[MACE-MPA-0 (machine-learned potential)] B2 CuTi [Pm-3m] (remark: without LO-TO splitting): ω_max(Γ) = 180 1/cm
[DFT-PBEsol] hexagonal Li₅Si [P-62m]: computed band gap Eg = 0.00 eV
[r²SCAN-L] tetragonal UPt₅Al₂ [I4/mmm] (remark: doubtful: it includes the strain energy of another functional's geometry): enthalpy of formation = -0.92 eV atom⁻¹
[rev-vdW-DF2] monoclinic La₄SiGeBr₄ [P2/m], sheared by +2.4% between the [100] and [010] axes: E_strain = 1.353 meV atom⁻¹, σ_shear = 0.548 GPa
[DFT-HSE06] monoclinic Cs₂BaPb₂Te₄ [C2/m], sheared by +1.2% between the [001] and [010] axes: average nearest-neighbor distance ⟨dNN⟩ = 3.238 angstrom, minimum first-shell distance around Ba = 3.472 angstrom, longest Ba bond length in the first coordination shell = 3.509 angstrom
[TPSS] cubic KAc₂OsSe₆ [Fm-3m] (remark: doubtful: it includes the strain energy of another functional's geometry): enthalpy of formation = -0.81 eV atom⁻¹
[BEEF-vdW] orthorhombic RhNiAgTi₃ [Amm2], at the lattice parameters of RhNiAgAl₃: N(E) within ~0.2 eV of EF = 1.349 states/eV per atom
[DFT-HSE06] trigonal Co₂AgCuAl₆ [P3m1], under 3 GPa: N(E) within ~0.2 eV of EF = 0.248 states/eV per atom
[PET-OMat-S (machine-learned potential)] Cu6CoNi [P-6m2]: C44 = 44.59 GPa, VRH Poisson's ratio = 0.335, polycrystalline longitudinal sound velocity = 5.095 km/s, transverse acoustic velocity vT in polycrystalline form = 2.539 km/s, elastic Debye temperature θD = 375.5 K
[EAM (force field)] tetragonal Fe₃Al [I4/mmm], under biaxial strain of -2% in the (001) plane: mean atomic volume = 12.3 Å3/atom
[MS-PBEl] Hf7P3 [P63mc]: N(E) within ~0.4 eV of EF = 0.787 states/eV per atom
[DFT (LDA)] monoclinic Li₃MgPt₄Zn₄ [Cm]: N(E) within ~0.4 eV of EF = 0.247 states/eV per atom
[DFT-PBEsol] Sn8GaN4 [I4/m]: enthalpy of formation = 0.18 eV atom⁻¹
[PBEsol+DMFT] picotpaulite (Fe₂TlS₃): largest long-lived d-shell local moment in the paramagnetic state = 0.523 μB, largest instantaneous d-shell moment m_inst = 1.913 μB, quasiparticle mass enhancement = 1.642
[DFT-PBEsol] triclinic CoRh₃Bi₄P₄ [P1]: mean atomic volume = 18.8 Å3/atom
[DFT-HSE06] tetragonal Nb₃Ru₄Pt [I4/mmm]: computed band gap Eg = 0.00 eV
[DFT-HSE06] rhombohedral B₅NAs₂Sb₂ [R3m]: enthalpy of formation = 0.40 eV atom⁻¹
[SCAN] Mg2In2O5 [P63/mmc]: onset energy of strong light absorption (abs. coeff. 10/μm) = 3.494 eV, reflectance R at λ = 589 nm = 11.51 %, refractive index n (λ = 589 nm) = 2.027, k (589 nm) = 0.003, refractive index n (λ = 193 nm) = 1.967, k (193 nm) = 0.502
[mBEEF] orthorhombic MoCu₃ [Pmmn]: N(E) within ~0.2 eV of EF = 0.777 states/eV per atom
[DFT-PBEsol] tetragonal AgCu₂AsTe₄ [I-42m]: computed band gap Eg = 0.00 eV
[DFT-HSE06] tetragonal LaAsO₄ [I4₁/amd], under biaxial strain of -3% in the (001) plane: computed band gap Eg = 6.12 eV
[rev-vdW-DF2] trigonal HfSn₄Se₁₀ [P-3m1], under uniaxial strain of -1.5% in the [1-100] direction: mean atomic volume = 25.9 Å3/atom
[DFT-PBEsol] monoclinic HfWO₅ [Pm]: mean atomic volume = 12.7 Å3/atom
[evGW@r²SCAN] triclinic As₂SO₂ [P1], P1 chemical order, 67% hetero-pairs: computed band gap Eg = 5.24 eV